DFT results

[r²SCAN+rVV10] CoSCl (space group Pmmn): absolute value of eQV_zz/h at the sulfur nucleus = 6.25 MHz, highest ν_NQR(S) = 3.15 MHz, Cl-site Vzz = -15.2 ×10²¹ V/m², EFG asymmetry (Cl) = 0.09, absolute value of eQV_zz/h at the chlorine nucleus = 30.0 MHz, highest ν_NQR(Cl) = 15.0 MHz
[r²SCAN+U+rVV10] Cs2RbMn2Cl7 (space group I4/mmm): chlorine 3p occupation number per atom = 5.7, centre of gravity of the occupied Cl 3p states with respect to the top of the valence band = -1.76 eV
[r²SCAN shifted to the HSE06 gap] Ba2Mg2B2TeO10 (space group Cmce): direct-transition absorption onset at α = 1 × 10⁴ cm⁻¹ = 5.55 eV, theoretical energy difference ΔE (absorption onset minus band gap) = 0.41 eV, direct-transition absorption onset at α = 10 × 10⁴ cm⁻¹ = 6.12 eV, coefficient of direct absorption for 589 nm light = 0.00 per μm, limiting efficiency of a 0.5-micrometre-thick solar cell based on the direct absorption spectrum = 0.0 %
[r2SCAN] SrAg2F6 (space group P21/m): energy above the hull (EAH) = 66 meV atom⁻¹, atomization energy per atom = 3.67 eV/atom, density = 5.19 g/cm^3
[r2SCAN] Ag4ZnF6 (space group P4/mnc): electron eff. mass (ab plane) = 0.47 m₀, me* along c = 0.45 m₀
[r2SCAN] Cs4CaZn3F12 (space group R-3m): band gap pressure coefficient = 92.0 meV/GPa, theoretical ∂Eg/∂(ln V) = -4.67 eV, theoretical dE_g^dir/d ln V = -4.66 eV, B = 50.8 GPa
[r²SCAN+rVV10 shifted to the HSE06 gap] CsRb2AsS4 (space group I-42m): no(589 nm) = 1.92, c-axis refractive index at 589 nm = 1.90
[r2SCAN] PdCu2Au2 (space group Cmc21): N(EF) = 0.32 per eV per atom
[r2SCAN] TiVGeC (space group P-6m2): germanium 4p occupation number per atom = 2.9, occupied Ge 4p band centre relative to EF = -3.52 eV, carbon 2p occupation number per atom = 3.3, occupied C 2p band centre relative to EF = -4.14 eV
[r2SCAN] Hf3Fe8Al (space group R3m): plasma frequency = 2.75 eV, Fermi velocity vF (rms) = 3.29 ×10⁵ m/s, interconnect figure of merit ρλ = 23.8 ×10⁻¹⁶ Ω m², smallest principal plasma frequency = 2.73 eV, highest plasma frequency ωp in any direction = 2.77 eV, figure of merit ρλ along the optimal transport axis = 22.9 ×10⁻¹⁶ Ω m²
[r²SCAN+rVV10] AuPSe4 (space group P-1): band gap pressure coefficient = -104 meV/GPa, theoretical ∂Eg/∂(ln V) = 1.20 eV, theoretical dE_g^dir/d ln V = 1.49 eV, B = 11.6 GPa
[r2SCAN] Hf3MnRu4 (space group P4/mmm): distance between the nearest manganese and ruthenium atoms = 2.70 Å, distance between the nearest hafnium and ruthenium atoms = 2.74 Å